Task: estimate the PBEsol ΔSCF on r2SCAN+rVV10 geometries result for a surface Si atom (bonded to N and 2 Si, and to O of the adsorbate; 1.5 Å below the adsorbate-free surface's top heavy atom) beside reacted H2O2 (split into H2O (with no bond to the surface) and O (on Si)) on (NH2 + H)/Si(100)-(2×1) (one pair per dimer, all NH2 on one side of the row) (surface coverage 0.85 nm⁻²) (remark: other products may be lower).
Answer: Si 2p3/2 XPS peak position on a binding-energy scale zeroed at the adsorbate-free surface's vacuum level and calibrated with one measured line 104.70 eV and binding energy offset of the silicon 2p3/2 photoemission peak from the substrate's own peak 1.31 eV

Task: estimate the r2SCAN ΔSCF on r2SCAN+rVV10 geometries result for a surface Si atom (bonded to O and 2 C, and to C of the adsorbate; 1.4 Å below the adsorbate-free surface's top heavy atom) beside reacted hexafluorobutadiene (turned into C5H3F6 (with CH3 from the slab, on Si)) on low-cristobalite SiO2 (101) facet carrying trimethylsilyloxy groups at 2.4/nm² and OH at 2.4/nm² (surface coverage 0.61 nm⁻²) (remark: its lab check passed, but had no case like this; one of several forms of this termination; other products may be lower).
Answer: Si 2p3/2 XPS peak position on a binding-energy scale zeroed at the adsorbate-free surface's vacuum level and calibrated with one measured line 106.17 eV, binding energy offset of the silicon 2p3/2 photoemission peak from the substrate's own peak -1.67 eV, initial-state term of ΔEB(Si 2p3/2) relative to the substrate line -1.20 eV and final-state relaxation term in BE(Si 2p3/2) − BE(substrate Si 2p3/2) -0.47 eV

Q: What does RPBE ΔSCF on r2SCAN+rVV10 geometries give for a surface Si atom (bonded to H, 4 Ni and Si; 0.1 Å above the adsorbate-free surface's top heavy atom; one of 2 alike) beside reacted AlH3(NMe3) (split into C3H11AlN (on Ni and Si) and H (on Si)) on NiSi(010) (clean surface, Pnma indexing, b = shortest axis) (surface coverage 0.89 nm⁻²) (remark: its lab check passed, but had no case like this; the thin slab distorts; the surface is metastable, as it has a lower form; other products may be lower)?
A: The BE(Si 2p3/2) relative to the Fermi edge with single-line experimental calibration is 99.51 eV and the binding energy offset of the silicon 2p3/2 photoemission peak from the substrate's own peak is -0.17 eV.

Q: What does RPBE ΔSCF on r2SCAN+rVV10 geometries give for a surface Si atom (bonded to 3 Co and 3 Si; level with the surface's top heavy atom; one of 9 alike) of pristine CoSi2(111) terminated by a complete Si–Co–Si triple layer (remark: its lab check passed, but had no case like this)?
A: The BE(Si 2p3/2) relative to the Fermi edge with single-line experimental calibration is 98.67 eV and the binding energy offset of the silicon 2p3/2 photoemission peak from the substrate's own peak is -0.82 eV.